At the r2SCAN level, Ga1 Mo4 S4 Te4 [F-43m] shows a D_calc of 5.99 g/cm^3.